Computed values

crystal & symmetry & case & functional & remark & result & measured \\
\hline
Ta2VN3 & P63/mmc & - & DFT (PBEsol) & without LO-TO splitting & highest optical phonon frequency at Γ 575 1/cm & - \\
Sr4Pt & P2/m & - & PBEsol+SOC & - & density of states within about 0.2 eV of the Fermi energy 0.667 states/eV per atom & - \\
rhombohedral Sb2Te3 & R-3m & +3.6% shear strain between [11-20] and [0001] & HSEsol & - & calculated band gap E$_{g}$ 0.37 eV & unstrained Sb2Te3 (rhombohedral, R-3m): band gap = 0.3 eV \\
V$_{4}$Mn$_{2}$Ir$_{5}$Ru & I4/mmm, No. 139 & - & PET-OMat-S (machine-learned potential) & - & atomic volume 14.1 A^3/atom & - \\
LaCoBN & P4/nmm, No. 129 & - & hybrid DFT (HSE06) & - & density of states within about 0.2 eV of the Fermi energy 0.131 states/eV per atom & - \\
KRb3Pt2H4 & P-4m2 & - & DFT (PBEsol) & - & ΔE$_{f}$ -0.27 eV/atom & - \\
SnHg$_{2}$ZnTe$_{4}$ & P$\bar{4}$m2, No. 115 & - & r2SCAN+rVV10+SOC & - & ΔE$_{f}$ -0.16 eV/atom & - \\
MgHg$_{2}$Se$_{3}$ & Cmc2$_{1}$, No. 36 & - & GW (G0W0@PBEsol) & - & calculated band gap E$_{g}$ 0.73 eV & - \\
Ba2PdLi & R3m & on the lattice of Ba2NiLi & rVV10+SOC & - & density of states within about 0.2 eV of the Fermi energy 0.977 states/eV per atom & - \\
MoInZn2 & P4/mmm & - & HSE12s & - & calculated band gap E$_{g}$ 0.00 eV & - \\
ZnZrNi$_{2}$ & P4/mmm, No. 123 & - & DFT (PBEsol) & - & bulk modulus 151 GPa & - \\
CaHgI2 & R-3m & (11-20) biaxial strain, ε = +3% & PET-OMat-S (machine-learned potential) & - & strain energy E$_{s}$ 2.743 meV atom⁻¹; avg. in-plane stress (+ = tension) 0.288 GPa & - \\
Pd$_{6}$Ag$_{3}$AuSn$_{2}$ & Cm, No. 8 & - & DFT (r2SCAN) & - & ΔE$_{f}$ -0.31 eV/atom & - \\
LaPd$_{4}$Al$_{3}$ & R$\bar{3}$m, No. 166 & - & PET-OMat-S (machine-learned potential) & - & atomic volume 18.0 A^3/atom & - \\
ZrTi$_{2}$AlB & P4/mmm, No. 123 & - & DFT (r2SCAN) & - & atomic volume 16.9 A^3/atom & - \\
MgAuP & P4/nmm, No. 129 & - & HLE17 & - & density of states within about 0.2 eV of the Fermi energy 0.045 states/eV per atom & - \\